First-principles data

| crystal | symmetry | system | method | result |
|---|---|---|---|---|
| B2 Bi1 Ca1 Ga1 O7 | #35 | electrons | HSE06 + spin-orbit coupling | Seebeck coefficient at 300 K (doping 1e+18 per cm³) -571 μV/K; Seebeck coefficient at 300 K (doping 1e+19 per cm³) -375 μV/K; Seebeck coefficient at 300 K (doping 1e+20 per cm³) -197 μV/K; Seebeck coefficient at 300 K (doping 1e+21 per cm³) -83 μV/K |
| Al1 N1 O2 Zn2 | #36 | electrons | HSE06 + spin-orbit coupling | Seebeck coefficient at 300 K (doping 1e+18 per cm³) -335 μV/K; Seebeck coefficient at 300 K (doping 1e+19 per cm³) -153 μV/K; Seebeck coefficient at 300 K (doping 1e+20 per cm³) -42 μV/K |